First-principles data

rhombohedral ZnCuSn2O6 (R3) by PBEsol → density of electronic states g(E) within roughly 0.2 eV on either side of the Fermi level 0.405 states/eV per atom, spin polarization near the Fermi level -99.96 %, maximum atom-resolved spin moment 0.624 Bohr magnetons